Formula; System; Method; Remark; Binding energy of occupied level 37 (counted from the highest, with levels of like energy grouped) [eV]; Binding energy of occupied level 38 (counted from the highest, with levels of like energy grouped) [eV]
gaseous Rh(acac)(cod); name: (acetylacetonato)(1,5-cyclooctadiene)rhodium; G0W0@ωB97X-D3(BJ)//ωB97X-D3(BJ); not checked against measurements; 25.8; 31.0